Task: estimate the r²SCAN result for rhombohedral FeF3 (space group R-3c, #167) (under biaxial strain of +1.5% in the (0001) plane).
Answer: net moment 0.00 μB per atom

Task: estimate the GGA-PBE result for orthorhombic ordered Ge0.5Si0.5O2 (space group C2221, #20).
Answer: shear modulus (Hill average) 31.04 GPa and Young's modulus (Hill average) 61.01 GPa

Q: What does GGA-PBEsol give for monoclinic Ca2Si2Se3Te3 (space group Cm, #8)?
A: The volume is 26.5 Å³ per atom.

Task: estimate the LDA result for GaSc5N6 (space group P-3m1).
Answer: density 4.962 g/cm³, mean distance to the nearest neighbour 2.188 Å, lattice constant a 3.114 Å, lattice constant c 15.09 Å and mean distance from the Ga site to its 6 nearest neighbours 2.141 Å

Q: What does r²SCAN give for trigonal ordered Ta0.5Nb0.5Al5 (space group P312, #149) (+2.25% biaxial strain parallel to (0001), zero out-of-plane strain) (remark: doubtful)?
A: The density of states within about 0.4 eV of the Fermi level is 0.446 states/eV per atom.

Task: estimate the GGA-PBEsol result for hexagonal LaIr3Si2 (space group P6/mmm, #191) (remark: without LO-TO splitting).
Answer: top optical phonon 437 cm⁻¹

Task: estimate the GGA-PBEsol result for monoclinic Zr4AgCu (space group C2/m, #12) ([010] axis strained by +2.25%, remaining dimensions unchanged).
Answer: density of states within about 0.2 eV of the Fermi level 0.670 states/eV per atom, energy relative to the unstrained cell 5.031 meV/atom and uniaxial stress, positive in tension 3.690 GPa

Q: What does GGA-PBE give for monoclinic Mg3N2O8 (space group P21/c, #14)?
A: The lattice constant a is 4.671 Å, the lattice constant b is 8.420 Å, the lattice constant c is 8.592 Å, the density is 2.676 g/cm³, the mean distance to the nearest neighbour is 1.533 Å and the β of the conventional cell is 122.8 °.

Q: What does GGA-PBEsol give for rhombohedral ordered Zr0.75Hf0.25O2 (space group R-3m, #166)?
A: The hole mass (harmonic mean over directions) is 0.704 m_e.

Q: What does MACE-MPA-0 (machine-learned potential) give for rhombohedral RhCo (space group R-3m, #166) (under uniaxial strain of -0.8% in the [0001] direction)?
A: The energy relative to the unstrained cell is 0.921 meV/atom and the uniaxial stress, positive in tension is -2.841 GPa.

Q: What does WC give for monoclinic Mg2Bi2O7 (space group C2/m, #12) (remark: doubtful: it includes the strain energy of another functional's geometry)?
A: The energy of formation is -1.41 eV per atom.

Task: estimate the EAM (force field) result for orthorhombic TiW (space group Cmmm, #65) (under biaxial strain of +2% in the (010) plane).
Answer: lowest optical phonon at the zone centre (negative if imaginary) 102.1 cm⁻¹

Task: estimate the PBE+D3(BJ) result for tetragonal CdSnO2 (space group I4mm, #107).
Answer: calculated band gap 0.66 eV

Task: estimate the SCAN result for orthorhombic Na2MgGeO4 (space group Pmm2, #25).
Answer: calculated band gap 0.66 eV

Task: estimate the GGA-PBE result for hexagonal HgMg2S3 (space group P63mc, #186).
Answer: hole mass (harmonic mean over directions) 0.508 m_e

Task: estimate the GGA-PBEsol result for trigonal Ga5AlN6 (space group P3m1, #156) (under biaxial strain of +1.2% in the (0001) plane).
Answer: volume 11.4 Å³ per atom

Q: What does GGA-PBEsol give for trigonal ordered Mg0.25Cd0.75O (space group P3m1, #156)?
A: The density is 5.804 g/cm³, the mean distance to the nearest neighbour is 2.109 Å, the lattice constant a is 3.508 Å, the lattice constant c is 11.43 Å and the mean distance from the Cd site to its 4 nearest neighbours is 2.181 Å.

Q: What does PBE+rVV10L give for Ta4Ru2C3N3 (space group P-62m)?
A: The energy of formation is -0.43 eV per atom.

Q: What does GGA-PBEsol give for monoclinic ZrGeSi2O8 (space group C2/m, #12)?
A: The energy of formation is -2.59 eV per atom.

Q: What does HSEsol give for trigonal SbBN2 (space group P3m1, #156) (at 4 gigapascals)?
A: The calculated band gap is 0.00 eV.

As measured, AlN (phase not stated) has a static permittivity of 9 (gate dielectric).
Task: estimate the GGA-PBE result for layered hexagonal AlN (under uniaxial strain of +1.2% in the [0001] direction).
Answer: static permittivity 148.8

Task: estimate the r²SCAN result for 6H-ZnS (space group P63mc) (started as P63mc (form 2)) (remark: doubtful: it includes the strain energy of another functional's geometry).
Answer: energy relative to the P63mc (form 1) structure -0.40 meV/atom

Q: What does PBE+D3(BJ) give for Bi6TeSe5 (space group P3m1)?
A: The energy of formation is -0.31 eV per atom.

Task: estimate the GGA-PBE result for monoclinic InGaBSb3 (space group Cm, #8).
Answer: mean distance from the Sb site to its first shell of neighbours 2.592 Å

In the lab, ZnSb (Pbca) shows a formation enthalpy of -3.6 kcal/mol (298 K).
Task: estimate the PET-OMat-S (machine-learned potential) result for CdSb-type ZnSb.
Answer: energy of formation -0.02 eV per atom

Task: estimate the LDA result for monoclinic HfZr6CN6 (space group Cm, #8) (under biaxial strain of -1.5% in the (100) plane).
Answer: calculated band gap 0.00 eV

Q: What does GGA-PBE give for tetragonal CaSrNb2O6 (space group P4/mmm, #123)?
A: The density of states within about 0.2 eV of the Fermi level is 0.240 states/eV per atom.

Task: estimate the GGA-PBEsol result for HfTi2Nb3N6 (space group C2/m) (-1% uniaxial strain along [001]).
Answer: lattice constant a 13.41 Å, lattice constant b 3.080 Å, lattice constant c 6.116 Å, density 8.603 g/cm³, mean distance to the nearest neighbour 2.131 Å and shortest distance from Nb to its first shell of neighbours 2.146 Å

Q: What does r²SCAN give for ScCu2GaO4 (space group P-3m1)?
A: The elastic constant C33 is 450.2 GPa, the elastic constant C44 is 25.71 GPa, the Poisson's ratio (Hill average) is 0.347, the longitudinal speed of sound in a polycrystal is 6.552 km/s, the transverse speed of sound in a polycrystal is 3.173 km/s and the elastic Debye temperature is 466.3 K.

Q: What does TPSS give for PdCuSn8 (space group C222)?
A: The density of states within about 0.2 eV of the Fermi level is 0.423 states/eV per atom.

Task: estimate the GGA-PBEsol result for monoclinic Hf2ZrTiN4 (space group P2/m, #10) (+2% biaxial strain parallel to (100), zero out-of-plane strain) (remark: doubtful).
Answer: energy relative to the unstrained cell 16.79 meV/atom

Task: estimate the GGA-PBEsol result for Au4Co5Sn3 (space group P3m1).
Answer: density 12.84 g/cm³, mean distance to the nearest neighbour 2.535 Å, lattice constant a 4.286 Å, lattice constant c 11.70 Å and mean distance from the Co site to its 14 nearest neighbours 2.943 Å